| Compound | Space group | Case | Method | Remark | Substitution energy E_sub [eV] |
|---|---|---|---|---|---|
| Pt3In2 | P6_3/mmc, hexagonal | Pt-site Pd, 1 in 24 | PET-OMat-S (machine-learned potential) | - | -0.06 |
| Rb2Ag2SeTe | P-6m2, hexagonal | Ag-site Cu (next to 3 Te), 1 in 8 | TM | doubtful: it includes the strain energy of another functional's geometry | 0.11 |
| AgZn2AlS4 | I-42m, tetragonal | Zn-site Ga, 1 in 8 | DFT (r2SCAN) | - | 1.72 |
| CaC2-III | C2/m | Si substituting for C (4-fold site), 1 in 48 | hybrid DFT (HSE06) | - | 2.47 |
| NaBH3 | P-1, triclinic | Na-site Li, 1 in 12 | SevenNet-0+D3(BJ) (machine-learned potential) | - | 0.02 |
| hexagonal Sb2Te | P-3m1, trigonal | Te-site Br (3-fold site), 1 in 12 | r2SCAN+D3(BJ) | - | -0.08 |
| Cd6HgSe3Te4 | Imm2, orthorhombic | Te-site S (site 1 of 4), 1 in 8 | DFT (r2SCAN) | - | -0.45 |
| HfZr3S7Se | P3m1 | La substituting for Zr (site 1 of 3), 1 in 9 | PET-OMat-S+D3(BJ) (machine-learned potential) | - | 0.71 |
| Sr3Ga2P4 | C2/c | Ge substituting for Ga, 1 in 8 | r2SCAN+SOC | doubtful: it includes the strain energy of another functional's geometry | 1.57 |
| K2AuBr4 | P4/mmm, tetragonal | K-site Rb, 1 in 8 | r2SCAN+D4 | - | -0.03 |
| TaNi3 | Pm-3n, cubic | Ni-site Cu, 1 in 24 | r2SCAN+rVV10 | - | 0.19 |
| chalcopyrite CdSnAs2 | I-42d | Mo substituting for Sn, 1 in 8 | hybrid DFT (HSE06) | doubtful: it includes the strain energy of another functional's geometry | 1.61 |
| Ca2Rh3Pt | R-3m | Co substituting for Rh, 1 in 12 | PET-OMat-S (machine-learned potential) | - | 0.68 |
| Zr5S8 | R-3m | Te substituting for S (4-fold site), 1 in 32 | r2SCAN+SOC | doubtful: it includes the strain energy of another functional's geometry | 1.75 |
| ScInGa2O6 | Cm | S substituting for O (next to 3 Ga), 1 in 18 | r2SCAN+D3(BJ)-ATM | - | 1.71 |
| CoSb2-type IrN2 | - | N-site O (site 2 of 2), 1 in 24 | hybrid DFT (HSE06) | doubtful: it includes the strain energy of another functional's geometry | -0.09 |